When a free-standing (010) film of 6 cation layers cut from monoclinic (P21/c) HfO2 (with 2 HCl taken up on each face per 26 Å² cell) is calculated with r2SCAN on r2SCAN+rVV10 geometries (remark: not checked against measurements; sensitive to the arrangement of H), the size of the vacuum-level shift from one face to the other is 0.00 eV. When Ta at an interstitial site (Ta_{i}) in zinc-blende ZnTe is calculated with HSE06 (remark: a lower state may be missing; this method missed its lab check), the maximum stable charge state, q_max is 2 e and the q_min (lowest stable charge state) is 0.00 e. We ran r2SCAN+rVV10 on polar orthorhombic (Pca21) ZrO2 with Si on 6.25% of the cation sites and uncompensated vacancies on 1.56% of the O sites (stress-free, one quasi-random Zr30Si2O63 cell, single domain, axis 1 the long one and 3 along the polarization as counted from fluorite) (remark: not checked against measurements) and found that its elastic tensor component C11 is 320 GPa, its elastic tensor component C22 is 368 GPa, its elastic tensor component C33 is 364 GPa, its elastic tensor component C23 is 127 GPa, its elastic tensor component C13 is 105 GPa and its elastic tensor component C12 is 125 GPa. When tricarbonyl(1,3-cyclohexadiene)ruthenium adsorbed on a full inhibitor layer of (dimethylamino)trimethylsilane (bound by SiMe3(NMe2) + H* → SiC3H9* + C2H7N; 2.8 per nm²), less one molecule per cell, on amorphous SiO2 surface bearing 4.1 OH groups per nm² (1.45 nm² surface unit cell, gas-phase pressure of 10 Pa) is calculated with transition-state theory on ωB97M-V//r2SCAN+rVV10 (remark: not checked against measurements; one patch of a glass that a learned potential made; the slab has a lower form; with estimated vibrations), the log10 θ_mol,eq (fractional, non-reactive) at 250 °C is -7.7.